Calculated properties

The band of the O-H stretch of OH bonded to Si (the lower in wavenumber of 2 such; one mode per cell) at the reacting site after the step O-SiMe3* + Al2Me6 → O-Al2Me5* + SiMe4 (earlier: SiMe3(NMe2) binds at O-H and loses NMe2 as HNMe2) on α-cristobalite SiO2(101) surface with 4.9 single silanol groups per nm² (simulation cell of 1.6 nm²) was studied in r2SCAN+rVV10 (remark: the product may have lower forms), where its d_avg of the bonds involved in the stretching mode equals 0.963 Å and its longitudinal interatomic force constant (Cartesian IFC) of the bond equals 49.3 eV/Å².